First-principles data

According to r²SCAN, a Ga atom (bonded to 5 O at 1.84 to 2.08 Å) in a-InGaZnO4 at a low density of 5.24 g/cm³ (defect-free, melt-quenched sample 4) (remark: such values missed their lab check; a learned potential made the glass) has a quadrupole coupling C_Q of ⁷¹Ga of 11.1 MHz and a field-gradient asymmetry η of 0.69. According to LAK on r2SCAN geometries, a Ga atom (bonded to 5 O and 1 H; to 5 O without the defect; 2.03 Å from the defect) at interstitial H (charge -1; as H on metal; nearest metals Ga at 1.6 Å, Ga at 2.0 Å, Ga at 2.4 Å, In at 3.1 Å and Ga at 3.2 Å) in a-In-Ga-O (cation ratio In:Ga = 1:5) (remark: such values missed their lab check; a learned potential made the glass; usually not the lowest form at this charge; the sign means little, as η is near 1) has a quadrupole coupling C_Q of ⁷¹Ga of 12.5 MHz. At the r2SCAN with semicore states level, a Ga atom (bonded to 5 O at 1.84 to 2.22 Å) in a-Ga-Zn-O (cation ratio Ga:Zn = 5:1) (defect-free, melt-quenched sample 1) (remark: such values missed their lab check; a learned potential made the glass) shows a quadrupole coupling C_Q of ⁷¹Ga of 27.6 MHz. According to LAK on r2SCAN geometries, a Ga atom (bonded to 4 O; 2.88 Å from the defect) at an O vacancy holding one H (charge +1; as H on metal; the missing O was bonded to 1 In, 1 Ga and 2 Zn; nearest metals Zn at 1.9 Å, In at 2.0 Å, Ga at 2.9 Å, Zn at 3.5 Å and Zn at 3.6 Å) in non-crystalline In–Ga–Zn oxide with [In]:[Ga]:[Zn] = 5:1:6 (remark: such values missed their lab check; a learned potential made the glass; includes a lasting rearrangement of the glass) has a quadrupole coupling C_Q of ⁷¹Ga of 22.5 MHz. At the r²SCAN level, a Ga atom (bonded to 5 O; to 4 O without the defect; 2.57 Å from the defect) at interstitial H (charge -1; as H on metal; nearest metals Ga at 1.6 Å, Ga at 2.5 Å, Ga at 2.6 Å, Ga at 2.8 Å and Ga at 3.7 Å) in Ga2O3 (amorphous) (remark: such values missed their lab check; a learned potential made the glass; usually not the lowest form at this charge; includes a lasting rearrangement of the glass) shows a quadrupole coupling C_Q of ⁷¹Ga of 12.8 MHz and a field-gradient asymmetry η of 0.19. According to HSE06 on r2SCAN geometries, a Ga atom (bonded to 4 O; 2.58 Å from the defect) at interstitial H (charge -1; as a hydroxyl; nearest metals Ga at 2.5 Å, Ga at 2.6 Å, Ga at 2.6 Å, In at 2.9 Å and In at 2.9 Å) in non-crystalline In–Ga–Zn oxide with [In]:[Ga]:[Zn] = 2:3:1 (remark: such values missed their lab check; a learned potential made the glass; it may ionize in a larger cell; metals trap two of the electrons, and in HSE06 such forms are almost never as stable as charge +1; the sign means little, as η is near 1) has a quadrupole coupling C_Q of ⁷¹Ga of 13.8 MHz. At the HSE06 on r2SCAN geometries level, a Ga atom (bonded to 5 O at 1.87 to 2.12 Å) in non-crystalline In–Ga–Zn oxide with [In]:[Ga]:[Zn] = 2:2:1 (defect-free, melt-quenched sample 6) (remark: such values missed their lab check; a learned potential made the glass) shows a quadrupole coupling C_Q of ⁷¹Ga of 16.6 MHz. According to r²SCAN, a Ga atom (bonded to 5 O; 3.54 Å from the defect) at interstitial H (charge -1; as a hydroxyl; nearest metals In at 2.8 Å, In at 2.8 Å, In at 2.9 Å, In at 3.0 Å and In at 3.1 Å) in amorphous In-Ga-Zn oxide (In:Ga:Zn = 2:1:1) (remark: such values missed their lab check; a learned potential made the glass; it may ionize in a larger cell; metals trap two of the electrons, and in HSE06 such forms are almost never as stable as charge +1; includes a lasting rearrangement of the glass) has a quadrupole coupling C_Q of ⁷¹Ga of -11.7 MHz and a field-gradient asymmetry η of 0.68. At the LAK on r2SCAN geometries level, a Ga atom (bonded to 4 O at 1.83 to 1.87 Å) in non-crystalline In–Ga–Zn oxide with [In]:[Ga]:[Zn] = 1:2:1 (defect-free, melt-quenched sample 2) (remark: such values missed their lab check; a learned potential made the glass) shows a quadrupole coupling C_Q of ⁷¹Ga of -14.7 MHz. According to LAK on r2SCAN geometries, a Ga atom (neighbours O at 1.81, 1.84 and 1.91 Å; H at 1.59 Å; nearest metal Zn at 2.87 Å; 1.59 Å from the defect) at an O vacancy holding two H (charge 0; as two H on metals; the missing O was bonded to 2 Ga and 1 Zn; nearest metals Ga at 1.7 Å, Zn at 1.9 Å, Ga at 2.9 Å, Zn at 3.4 Å and Zn at 3.6 Å) in amorphous Ga-Zn oxide (Ga:Zn = 1:5) (remark: such values missed their lab check; a learned potential made the glass; includes a lasting rearrangement of the glass) has a quadrupole coupling C_Q of ⁷¹Ga of 19.6 MHz and a field-gradient asymmetry η of 0.23. At the LAK on r2SCAN geometries level, a Ga atom (neighbours O at 1.80, 1.86 and 1.87 Å; H at 1.62 Å; nearest metal In at 3.01 Å; 1.62 Å from the defect) at an O vacancy holding one H (charge +1; as H on metal; the missing O was bonded to 1 In and 2 Ga; nearest metals Ga at 1.7 Å, In at 2.2 Å, Ga at 2.4 Å, Ga at 2.7 Å and Ga at 3.5 Å) in amorphous In-Ga oxide (In:Ga = 3:1) (remark: such values missed their lab check; a learned potential made the glass; the sign means little, as η is near 1) shows a quadrupole coupling C_Q of ⁷¹Ga of 14.8 MHz and a field-gradient asymmetry η of 0.84. According to LAK on r2SCAN geometries, a Ga atom (bonded to 5 O; 3.66 Å from the defect) at an O vacancy (charge +2; the missing O was bonded to 3 In; nearest metals In at 2.3 Å, In at 2.4 Å, In at 2.7 Å, Ga at 3.0 Å and Zn at 3.1 Å) in amorphous In-Ga-Zn oxide (In:Ga:Zn = 4:2:3) (remark: such values missed their lab check; a learned potential made the glass; includes a lasting rearrangement of the glass) has a quadrupole coupling C_Q of ⁷¹Ga of 7.5 MHz. At the HSE06 on r2SCAN geometries level, a Ga atom (bonded to 5 O at 1.88 to 2.06 Å) in amorphous In-Ga-Zn oxide (In:Ga:Zn = 1:3:6) (defect-free, quenched sample 3) (remark: such values missed their lab check; a learned potential made the glass) shows a quadrupole coupling C_Q of ⁷¹Ga of -6.7 MHz. According to HSE06 on r2SCAN geometries, a Ga atom (bonded to 5 O; to 4 O without the defect; 2.54 Å from the defect) at interstitial H (charge +1; as a hydroxyl; nearest metals Ga at 2.5 Å, Zn at 2.6 Å, In at 2.7 Å, In at 2.9 Å and In at 3.1 Å) in non-crystalline In–Ga–Zn oxide with [In]:[Ga]:[Zn] = 3:1:1 (remark: such values missed their lab check; a learned potential made the glass) has a quadrupole coupling C_Q of ⁷¹Ga of -23.3 MHz. At the LAK on r2SCAN geometries level, a Ga atom (bonded to 4 O at 1.77 to 1.90 Å) in non-crystalline In–Ga–Zn oxide with [In]:[Ga]:[Zn] = 2:1:3 (defect-free, melt-quenched sample 2) (remark: such values missed their lab check; a learned potential made the glass) shows a quadrupole coupling C_Q of ⁷¹Ga of -15.0 MHz. At the HSE06 on r2SCAN geometries level, a Ga atom (bonded to 4 O at 1.81 to 1.90 Å) (the higher in coupling of 2 such) in a-In-Ga-O (cation ratio In:Ga = 1:2) (defect-free, melt-quenched sample 1) (remark: such values missed their lab check; a learned potential made the glass) shows a quadrupole coupling C_Q of ⁷¹Ga of 16.0 MHz. At the HSE06 on r2SCAN geometries level, a Ga atom (bonded to 4 O; 3.51 Å from the defect) at an O vacancy holding one H (charge -1; as H on metal; the missing O was bonded to 2 In and 1 Ga; nearest metals Ga at 1.7 Å, In at 2.3 Å, In at 2.4 Å, Ga at 3.1 Å and In at 3.2 Å) in a-In-Ga-O (cation ratio In:Ga = 1:1) (remark: such values missed their lab check; a learned potential made the glass; metals trap two of the electrons, and in HSE06 such forms are almost never as stable as charge +1) shows a quadrupole coupling C_Q of ⁷¹Ga of -20.0 MHz. At the r²SCAN level, a Ga atom (bonded to 4 O; 3.77 Å from the defect) at an O vacancy holding one H (charge +1; as H on metal; the missing O was bonded to 1 In and 2 Ga; nearest metals Ga at 1.9 Å, In at 2.5 Å, Ga at 2.9 Å, Ga at 2.9 Å and Ga at 3.3 Å) in non-crystalline In–Ga–Zn oxide with [In]:[Ga]:[Zn] = 1:4:1 (remark: such values missed their lab check; a learned potential made the glass; the sign means little, as η is near 1) shows a quadrupole coupling C_Q of ⁷¹Ga of -16.1 MHz and a field-gradient asymmetry η of 0.94.